compound; space group; method; result; observed
RuRh2In4; I4/mmm; DFT (r2SCAN); "field gradient Vzz (In) 16.1 ×10²¹ V/m²; field gradient's asymmetry (In) 0.44; quadrupole coupling size (In) 300 MHz; highest NQR line (In) 49.2 MHz"; -
KThSb2Se6; P21/c; r2SCAN+rVV10; "quadrupole coupling size (Th) 796 MHz; highest NQR line (Th) 223 MHz"; -
MgSiO3 post-perovskite; Cmcm; DFT (r2SCAN); bulk modulus 225 GPa; bulk modulus 205.4 GPa (post-perovskite, zero-pressure value from equation-of-state fit to high-pressure data, laser-heated diamond anvil cell)
monoclinic Tl2ThSe3; No. 12; r2SCAN+rVV10; "energy above hull 0.0 meV/atom; cohesive energy 4.46 eV/atom; density 7.72 g/cm³; formation energy with spin-orbit coupling -1.216 eV/atom"; -
orthorhombic Li8Sb2Te; No. 71; DFT (r2SCAN); distance to the next valence band 0.07 eV; -
Ca3Th2PuN6; C2/m; r2SCAN shifted to the HSE06 gap; "theoretical onset above band gap 0.03 eV; onset of direct absorption at 10 per μm 2.39 eV; direct absorption at 589 nm 5.3 per μm; efficiency of an ideal solar cell 0.5 μm thick by direct absorption 23.2 %"; -
orthorhombic ZrRhGa; No. 62; DFT (r2SCAN); "field gradient Vzz (Ga) 4.83 ×10²¹ V/m²; field gradient's asymmetry (Ga) 0.27; quadrupole coupling size (Ga) 20.0 MHz; highest NQR line (Ga) 10.1 MHz"; -
orthorhombic V6MnFe5; No. 71; DFT (r2SCAN); "mean Bader charge (V) 0.76 e; mean Bader charge (Mn) -0.59 e; mean Bader charge (Fe) -0.79 e"; -
monoclinic PrPdSi; No. 14; DFT (r2SCAN); "shear modulus 43.3 GPa; Young's modulus 114 GPa; Poisson ratio 0.31; density 7.23 g/cm³; hydrostatic bulk modulus 102 GPa; universal anisotropy index 0.20"; -
tetragonal Ni2RhGa; No. 123; DFT (r2SCAN); "field gradient Vzz (Ni) 1.98 ×10²¹ V/m²; field gradient's asymmetry (Ni) 0.29; quadrupole coupling size (Ni) 7.75 MHz; highest NQR line (Ni) 3.93 MHz; field gradient Vzz (Rh) -6.15 ×10²¹ V/m²; field gradient's asymmetry (Rh) 0.00"; -
orthorhombic Rb2MnV2O6Cl2; No. 45; r2SCAN+U; "energy above hull 16 meV/atom; density 3.27 g/cm³"; -
cubic TlAlO2; No. 227; DFT (r2SCAN); "electrons per atom (filled shells, Tl 6s) 1.7; band centre from the valence band top (filled shells, Tl 6s) -3.99 eV; electrons per atom (filled shells, Tl 6p) 0.6; band centre from the valence band top (filled shells, Tl 6p) -3.07 eV; electrons per atom (filled shells, Al 3p) 0.8; band centre from the valence band top (filled shells, Al 3p) -3.64 eV"; -
TeAt3; C2/m; r2SCAN+rVV10; mean electron mass 0.56 electron masses; -
monoclinic Tl3Bi2CrS6; No. 12; r2SCAN+rVV10; energy of formation -0.6 eV per atom; -
Sc2AgIn3; Pmm2; DFT (r2SCAN); "electrons per atom (filled shells, Sc 3d) 1.9; band centre from the Fermi level (filled shells, Sc 3d) -1.45 eV; electrons per atom (filled shells, Ag 4d) 9.8; band centre from the Fermi level (filled shells, Ag 4d) -5.23 eV; electrons per atom (filled shells, In 5s) 1.1; band centre from the Fermi level (filled shells, In 5s) -6.14 eV"; -
rhombohedral SrRh2Cu; No. 160; DFT (r2SCAN); "shear modulus 33.1 GPa; Young's modulus 87.5 GPa; Poisson ratio 0.32; density 7.03 g/cm³; hydrostatic bulk modulus 74.3 GPa; universal anisotropy index 5.9"; -
Tl2PuI4Br2; P-1; r2SCAN+U; net moment 0.0 μB per atom; -
orthorhombic Y2RuIrAl; No. 44; DFT (r2SCAN); "unscreened plasma energy of free electrons 3.76 eV; least unscreened plasma energy over polarisations 2.91 eV; lowest plasmon 12.99 eV; sunlight absorbed by an opaque piece 45 %; daylight through a 10 nm film 30 %; width of hyperbolic range 0.00 eV"; -
orthorhombic RbK2PuO5; No. 71; r2SCAN shifted to the HSE06 gap; "onset of direct absorption at 1 per μm 3.43 eV; theoretical onset above band gap 0.15 eV; onset of direct absorption at 10 per μm 3.56 eV; direct absorption at 589 nm 0.00 per μm; efficiency of an ideal solar cell 0.5 μm thick by direct absorption 1.7 %"; -
tetragonal La2PdPt3Sb4; No. 115; DFT (r2SCAN); states at the Fermi level 0.28 per eV per atom; -
orthorhombic Sc5RuIn2; No. 55; DFT (r2SCAN); "unscreened plasma energy of free electrons 2.21 eV; least unscreened plasma energy over polarisations 2.04 eV; lowest plasmon 13.01 eV; plasmonic quality −ε1/ε2 at 633 nm 0.04; sunlight absorbed by an opaque piece 44 %; daylight through a 10 nm film 28 %"; -
trigonal BaMn2F6; No. 162; r2SCAN+U shifted to the HSE06 gap; "onset of direct absorption at 1 per μm 6.07 eV; theoretical onset above band gap 1.47 eV; onset of direct absorption at 10 per μm 8.66 eV; direct absorption at 589 nm 0.00 per μm; efficiency of an ideal solar cell 0.5 μm thick by direct absorption 0.0 %"; -
rhombohedral Cr2(SO4)3; No. 148; r2SCAN+U; "shear modulus 45.4 GPa; Young's modulus 110 GPa; Poisson ratio 0.21; density 3.08 g/cm³; hydrostatic bulk modulus 63.6 GPa; universal anisotropy index 0.54"; density 3.012 g/cm³ (powder)
rhombohedral Ca6EuO(PO4)4; No. 166; DFT (r2SCAN); theoretical band gap 1.6 eV; -
monoclinic C14H11N3S; No. 5; r2SCAN+rVV10; "electrons per atom (filled shells, S 3p) 4.3; band centre from the valence band top (filled shells, S 3p) -1.36 eV"; -
rhombohedral Cu3VSeS3; No. 160; DFT (r2SCAN); "hole mass (in the ab plane) 0.87 m_e; hole mass (along c) 0.89 m_e"; -
monoclinic Au4GaBi; No. 12; DFT (r2SCAN); states at Fermi level with spin-orbit coupling 0.30 per eV per atom; -
tetragonal La2Cu3ZnAl4; No. 115; DFT (r2SCAN); energy of formation -0.4 eV per atom; -
monoclinic InGaTe3; No. 9; r2SCAN+rVV10; "shear modulus 15.6 GPa; Young's modulus 39.4 GPa; Poisson ratio 0.26; density 5.62 g/cm³; hydrostatic bulk modulus 27.6 GPa; universal anisotropy index 1.3"; -
tetragonal Ba5Sn2Sb; No. 140; DFT (r2SCAN); "mean Bader basin volume (Ba) 34.6 Å³; mean Bader basin volume (Sn) 51.4 Å³; mean Bader basin volume (Sb) 63.1 Å³"; -
FeNiAl2; P4/mmm; DFT (r2SCAN); "nearest neighbours (Fe–Al) 2.49 Å; nearest neighbours (Ni–Al) 2.49 Å"; -
tetragonal TiPdPtZn; No. 119; DFT (r2SCAN); "electrons per atom (filled shells, Zn 3d) 10; band centre from the Fermi level (filled shells, Zn 3d) -7.82 eV"; -